Compound & Space group & System & Theory & Remark & Surface energy σ [J m⁻²] \\
\hline
CuHf$_{4}$N$_{3}$ & R-3m & (0001) face & r²SCAN & - & 1.95 \\
TaSbO$_{4}$ & P-1 & (001) face & r²SCAN & - & 0.65 \\
V3GeC & Cmcm & (130) surface & r2SCAN+rVV10 & - & 2.06 \\
ScZrGe$_{4}$ & Amm2 & (001) face & r²SCAN & - & 1.44 \\
MnPd$_{3}$Ge$_{2}$ & P-62m & (20-21) face & r²SCAN & - & 1.34 \\
CdC$_{4}$HO$_{4}$N$_{3}$·2H$_{2}$O & P2$_{1}$/c & (101) face & r2SCAN+rVV10 & - & 0.35 \\
monocalcium gallate & Fd-3m & (100) face & r²SCAN & may be polar & 1.35 \\
In$_{2}$GeTe$_{4}$ & I-4 & (101) face & r²SCAN & - & 0.16 \\
CuZn$_{3}$InS$_{5}$ & C222$_{1}$ & (011) face & r²SCAN & - & 0.54 \\
FeAs$_{3}$O$_{9}$ & Cc & (133) face & r2SCAN+U & perhaps lowered by a distortion & 0.87 \\
scheelite-type erbium vanadate & - & (112) face & r²SCAN & - & 1.08 \\
Zn$_{2}$SiS$_{4}$ & I-42m & (101) face & r2SCAN+rVV10 & - & 0.51 \\
Dy$_{2}$Fe$_{12}$Al$_{5}$ & R3m & (01-11) face & r²SCAN & - & 1.94 \\
La$_{3}$Te$_{4}$ & I-43d & (211) face & GGA-PBEsol & - & 0.59 \\
CaPb$_{7}$Zr$_{4}$Ti$_{4}$O$_{24}$ & Fmm2 & (001) face & r²SCAN & - & 0.74 \\
Zr$_{3}$PbC & Cmcm & (021) face & r²SCAN & - & 1.70 \\
Hf$_{3}$Zr$_{9}$O$_{4}$ & R32 & (10-11) face & r²SCAN & - & 2.01 \\
AgInSnS4 & Imma & (001) surface & r2SCAN+rVV10 & - & 0.62 \\
yttrium hypocarbide & R-3m & (0001) face & DFT-LDA & - & 0.82 \\
scandium digermanide & Cmcm & (111) face & GGA-PBEsol & - & 1.14 \\
LuCrB$_{4}$ & Cmmm & (221) face, non-spin-polarized & r2SCAN+rVV10 & - & 2.99 \\
MoNiP$_{8}$ & P-31c & (10-10) face, non-spin-polarized & r²SCAN & - & 1.14 \\
C4H4N2S2 & P21/c & (010) surface & r2SCAN+rVV10 & - & 0.16 \\
PbLa$_{2}$O$_{2}$ & I4/mmm & (102) face & r²SCAN & - & 0.73 \\